formula & symmetry & system & theory & remark & density of states at the Fermi level [states/eV per atom] & mean Fermi velocity [10⁵ m/s] \\
\hline
Ta2MoHg & Fm-3m & at 12 GPa & r2SCAN & doubtful & 0.170 & 2.401 \\
hexagonal YGa₂ & #191 & - & PBEsol & - & 0.414 & 6.371 \\